First-principles data

* YNbO3 (Pbcn): DFT-r2SCAN volume per atom 12.8 A^3/atom
* Pt3RhO5 (P1): DFT-r2SCAN volume per atom 12.4 A^3/atom
* HfMo2O5 (C2/c, no. 15): DFT-r2SCAN volume per atom 11.5 A^3/atom
* Cs2Au2CdBi2 (C2/m, no. 12): DFT-r2SCAN volume per atom 45.2 A^3/atom